| Compound | Space group | System | Method | Remark | Result |
|---|---|---|---|---|---|
| wurtzite AlN | P63mc, #186 | Hf_{Al}-V_{Al} complex, charge -1, spin 1/2, about C1 symmetry, nucleus: Al with 4 N at 1.87 to 1.89 Å, 1.87 Å from the atom with the most spin | PBEsol on HSE06 geometries | the isotropic part lacks core polarization | isotropic component of the aluminum-27 hyperfine interaction -21.7 MHz; axial part b of the aluminum-27 hyperfine interaction (A∥ = A_iso + 2b) 1.16 MHz |
| amorphous GaZnO_x (Ga/Zn = 2/1) | - | Ga atom (bonded to 4 O; 2.13 Å from the defect) at an O vacancy (charge +2; the missing O was bonded to 2 Ga and 1 Zn; nearest metals Zn at 1.8 Å, Ga at 2.1 Å, Ga at 2.6 Å, Zn at 3.0 Å and Ga at 3.3 Å) | r2SCAN meta-GGA | such values missed their lab check; a learned potential made the glass | ⁷¹Ga quadrupolar coupling constant C_Q 17.6 MHz; electric field gradient asymmetry parameter 0.60 |